Calculations on C₁₃H₁₄BN₃O (space group No. 1) with HSE06 yield a calculated minimum direct energy gap of 5.77 eV and a calculated band gap including spin-orbit coupling of 5.71 eV.